the Σ17 (530)[001] symmetric tilt grain boundary in fcc Rh by DFT (r2SCAN) (remark: not checked against measurements) => work of separation 3.95 J/m²
gas-phase dissociative ionization e⁻ + SnCpMe3 → SnCpMe2⁺ + CH3 + 2 e⁻ by r²SCAN-D4//ωB97X-D3(BJ) (remark: not checked against measurements) => thermochemical threshold energy at 0 K 8.54 eV
cubic GaP (gallium monophosphide) [F$\bar{4}$3m], Al on Ga's site at the intrinsic stacking fault on (111), charge state 0 by PBEsol on rescaled r²SCAN geometries (VASP) (remark: not checked against measurements) => segregation energy (on the site nearest the fault plane, negative if bound) -0.010 eV
HfO$_{2}$ (hafnium dioxide), recoiling Hf atom, monoclinic baddeleyite structure, axes a < b < c, β = 99°, bonded to 7 O, 192-atom cell at 0 K, kicked along [1 0.27 -0.19], 39° from pointing at a bonded neighbour, on a line that passes 0.9 Å from the O atom 4.3 Å ahead, one trajectory after a recoil of 11.9 eV by r²SCAN molecular dynamics (remark: may be off, as a trajectory didn't conserve energy well) => potential energy over the perfect crystal's (at 93.45 fs) 9.37 eV, potential energy over the perfect crystal's (at 138.45 fs) 8.69 eV, potential energy over the perfect crystal's (at 205.95 fs) 7.12 eV, potential energy over the perfect crystal's (at 310.94 fs) 6.44 eV, potential energy over the perfect crystal's (at 464.69 fs) 5.76 eV, potential energy over the perfect crystal's (at 693.43 fs) 4.83 eV
B-doped rutile TiO$_{2}$ with 1 B replacing Ti and 1 interstitial H per 8 formula units, most stable configuration found, cell and ions fully relaxed, P1 symmetry, ideal rutile axes (a ≤ b) by r²SCAN+rVV10 (remark: this method missed its lab check; the cell is polar, so this may be a frozen ferroelectric's response; undoped rutile TiO2 comes out much too soft) => soft-mode frequency along a 88 cm-1, soft-mode frequency along b 88 cm-1, soft-mode frequency along c 150 cm-1, soft-mode share of the ionic permittivity along a 0.24, soft-mode share of the ionic permittivity along b 0.13, soft-mode share of the ionic permittivity along c 0.26
tetragonal Sc$_{2}$AlSi$_{2}$ [P4/mbm], after r2SCAN structural relaxation by DFT-PBEsol => product ρλ of resistivity and mean free path (constant mean free path, along a) 23.1 ×10⁻¹⁶ Ω m², product ρλ of resistivity and mean free path (constant mean free path, along c) 20.3 ×10⁻¹⁶ Ω m², product ρλ of resistivity and mean free path (constant mean free path, from the conductivity's mean over directions) 22.1 ×10⁻¹⁶ Ω m²
isolated neutral Ru–W atom pair, lowest-energy electronic solution found, vs. two non-interacting atoms by scalar-relativistic r²SCAN (remark: not checked against measurements; lacks spin-orbit coupling, which matters here) => interaction energy (1.1 Å apart) 130.4 eV, interaction energy (1.2 Å apart) 76.81 eV, interaction energy (1.3 Å apart) 43.73 eV, interaction energy (1.4 Å apart) 23.47 eV, interaction energy (1.5 Å apart) 11.22 eV, interaction energy (1.6 Å apart) 3.994 eV
reaction of the OH⁻ anion with Sn(OH)$_{2}$F–OSn(OH)$_{3}$ (model compound for SnO$_{2}$) that cleaves the Sn–O linkage in water, 3 extra explicit H2O, [etchant] = 1 M, hydrolysis pathway by ωB97M-V/C-PCM//B3LYP-D4 (remark: this method missed its lab check; includes the metal's uptake of water; the metal may hold too few waters; forms with a further bridge, which can be much lower, were left out) => Gibbs energy of the reactant complex relative to the separated reactants (25 °C) -176.8 kJ/mol, Gibbs energy of the transition state relative to the separated reactants (Sn-O breaks, 25 °C) -130.3 kJ/mol, Gibbs energy of the product complex relative to the separated reactants (25 °C) -153.3 kJ/mol
zinc-blende GeSi [F$\bar{4}$3m], interstitial N atom, modeled as ordered, charge state q = -1, no phonon scattering by electrons or holes by HSE06 (partly with r²SCAN force constants) + T-matrix and Boltzmann transport (remark: the same calculation in r2SCAN missed its lab check on dopants that give free carriers; from a small supercell, whose images affect the defect strongly; the real, disordered material conducts heat much less well) => threshold defect concentration (lowering the lattice thermal conductivity at 300 K by 10%) 3.1e+18 cm⁻³, threshold defect concentration (lowering the lattice thermal conductivity at 300 K by 50%) 4.8e+19 cm⁻³
K6ZnBi5 [Pmmn], r2SCAN structure, axes a < c < b by hybrid DFT (HSE06) (remark: without dispersion, so weakly bound layers or chains may lie too far apart; its Fermi surface is small, so slight doping could change this greatly) => product ρλ of resistivity and mean free path (constant mean free path, along a) 56.4 ×10⁻¹⁶ Ω m², product ρλ of resistivity and mean free path (constant mean free path, along b) 7190 ×10⁻¹⁶ Ω m², product ρλ of resistivity and mean free path (constant mean free path, along c) 14700 ×10⁻¹⁶ Ω m², product ρλ of resistivity and mean free path (constant mean free path, from the conductivity's mean over directions) 167 ×10⁻¹⁶ Ω m²
O-terminated TiN(111) (1 ML of O on the sites of the next N layer, with H on one third of the O atoms), F atom (in C4HF5, which has no bond to the surface; bonded to C; F-C 1.32 Å; one of 4 alike) of reacted hexafluorobutadiene (split into C4HF5 (with H from the slab, with no bond to the surface) and HF (with H from the slab, with no bond to the surface)), coverage = 1.08/nm2 by PBEsol ΔSCF on r²SCAN+rVV10 geometries (remark: its lab check passed, but had no case like this; an idealized termination; other products may be lower) => core-level F 1s binding energy (from the Fermi level, calibrated to one measured line) 687.56 eV
cubic indium monophosphide [F$\bar{4}$3m], P monovacancy, overall spin moment 1 μB when the defect charge is +2, 0 μB when it is +1 by HISS (remark: one charge is never the lowest (negative U); from an extrapolated curve; such values missed their lab check) => relaxation energy (charge +2, from the geometry of charge +1) 0.77 eV